When TaNbO5 (P2/m) is calculated with r²SCAN, the lattice constant a is 3.835 Å, the lattice constant b is 7.715 Å, the lattice constant c is 6.794 Å, the density is 6.082 g/cm³, the mean distance to the nearest neighbour is 1.930 Å and the β of the conventional cell is 106.0 °.
When TmFe4C4 (thulium iron carbide) (P4_2/nmc) is calculated with GGA-PBE, the lattice constant a is 4.831 Å and the lattice constant c is 6.907 Å.